First-principles data

| Compound | Symmetry | Case | Method | Remark | Result |
|---|---|---|---|---|---|
| TiCrGe | Pnma | double counting: fixed, bands: pbesol, kelvin: 600 | PBEsol+DMFT at 600 K with a fixed double counting | - | minimum of the magnetic-ion character at the VBM and at the CBM (DMFT, 0 if gapless or if the gap is set by a wide band) 0.00 % |
| Rb3Fe2GaO6 | P21 | - | DFT-HSE06 | - | site magnetic moment (max.) 3.75 Bohr magnetons; magnetisation μ0M 0.00 T; energy change from FM to the most stable non-FM ordering -287 meV per magnetic atom |
| Be2Ni5Mn4Al2Ge5O24 | P1 | - | DFT-r2SCAN | the magnetic order is undecided | site magnetic moment (max.) 3.92 Bohr magnetons; magnetisation μ0M 0.00 T; energy change from FM to the most stable non-FM ordering -47 meV per magnetic atom |
| Li2MnGe | I4/mmm | - | DFT-r2SCAN | - | site magnetic moment (max.) 4.25 Bohr magnetons; magnetisation μ0M 0.00 T; absolute value of the spin polarization at EF 0.00 %; energy change from FM to the most stable non-FM ordering -23 meV per magnetic atom |